First-principles data

With PBEsol on HSE06 geometries, we obtain for a boron substitutional neighboring a nitrogen substitutional in silicon-I (charge -1, spin 1/2, about C3v symmetry, nucleus: Si with 4 Si at 2.36 to 2.38 Å, 3.78 Å from the atom with the most spin, mean of 6 alike) (remark: sensitive to the k-mesh; the isotropic part lacks core polarization) an isotropic ²⁹Si hyperfine coupling a of -6.63 MHz and an axial ²⁹Si hyperfine coupling b (A∥ = a + 2b) of -0.90 MHz.